* NiAl2 [Immm]: TM (remark: doubtful: it includes the strain energy of another functional's geometry) E_f -0.4 eV per atom
* NiF₄ [P1̄, triclinic]: DFT-LDA largest local magnetic moment (spin contribution) 1.656 μ_B